FePt₂Ni₉ intermetallic in Cmmm, +4.5% (001) biaxial strain / PBE / lattice constant a: 5.360 Å / lattice constant b: 16.07 Å / lattice constant c: 3.398 Å / density: 11.06 g/cm³ / mean distance to the nearest neighbour: 2.517 Å / shortest distance from Fe to its first shell of neighbours: 2.473 Å